## Cu diffusion along the Σ7 (321)[-111] symmetric tilt grain boundary in fcc Ir
r2SCAN results
remark: this method missed its lab check
ΔE for moving the solute from its most stable bulk Ir site to the segregation site (negative = downhill): -0.16 eV